DFT results

GGA-PBEsol run on Ni2As in P4/nmm finished: formation energy per atom = -0.26 eV/atom